Ni adsorbed on free-standing monolayer 1T-HfS2 | HSE06 (remark: such sites, shapes and spins missed their lab check) | height of the Ni atom above the sheet's outer atomic plane (charge +1) 0.65 Å | Bader charge of the Ni atom (charge +1) 0.55 e | net spin moment (charge 0) 0.0 μB | distance from the Ni atom to its nearest neighbour, S (charge 0) 2.17 Å | height of the Ni atom above the sheet's outer atomic plane (charge 0) 0.36 Å | Bader charge of the Ni atom (charge 0) 0.16 e